Crystal  Space group  Method  E_f [eV per atom]
hexagonal LuAl2Ga6  P6/mmm  r²SCAN  -0.06